Simulation summary

1. InAl3P4 (space group Cm): r2SCAN+D4 E_f -0.63 eV per atom
2. NbMo2Cu (space group #123): r²SCAN E_f 0.15 eV per atom
3. Y4ZnGe3 (space group #123): rSCAN (remark: doubtful: it includes the strain energy of another functional's geometry) E_f -0.64 eV per atom
4. Li2MgPbSe3S (space group #1): PBEsol E_f -0.83 eV per atom
5. Mo4CuGa (space group #97): LDA (remark: doubtful: it includes the strain energy of another functional's geometry) E_f 0.18 eV per atom
6. HfSi4C5 (space group #156): SCAN+rVV10 E_f -0.22 eV per atom
7. Y2ScNa3O6 (space group C2/m): r²SCAN E_f -3.06 eV per atom
8. LuHfZr2 (space group #65): optB86b-vdW E_f 0.08 eV per atom
9. V4GaSiN2 (space group P-6m2): HSE06 (remark: doubtful: it includes the strain energy of another functional's geometry) E_f -0.82 eV per atom
10. NaVTe3 (space group #20): PBEsol E_f -0.38 eV per atom
11. Mo2NiGa (space group #216): PBEsol E_f 0.08 eV per atom
12. TaNbWMo (space group #216): PET-OMat-S (machine-learned potential) E_f -0.09 eV per atom
13. Na2BiInTe4 (space group #10): MACE-MPA-0 (machine-learned potential) E_f -0.56 eV per atom
14. La2AlGa (space group Amm2): LDA (remark: doubtful: it includes the strain energy of another functional's geometry) E_f -0.45 eV per atom
15. ScBr2I (space group C2/m): r2SCAN+D3(BJ) E_f -2.03 eV per atom
16. TlSe-type InGaSe2: PET-OMAD-S (machine-learned potential) E_f -0.49 eV per atom
17. Ni2Al (space group #227): SevenNet-0 (machine-learned potential) E_f -0.29 eV per atom
18. BePbSn2Te4 (space group #10): r2SCAN-L (remark: doubtful: it includes the strain energy of another functional's geometry) E_f -0.13 eV per atom
19. CuAg3Br4 (space group #215): LDA E_f -0.42 eV per atom
20. AgBPbO4 (space group I-4): PBEsol+D3(BJ) (remark: doubtful: it includes the strain energy of another functional's geometry) E_f -1.17 eV per atom
21. Zn3Al (space group #65): vdW-DF-cx E_f 0.02 eV per atom
22. SrCuH3 (space group Cmc21): mBEEF E_f -0.36 eV per atom
23. V2PtS4Se2 (space group #12): r2SCAN+D3(BJ) E_f -0.83 eV per atom
24. SrZrNi2 (space group #123): RPA@r2SCAN E_f -0.14 eV per atom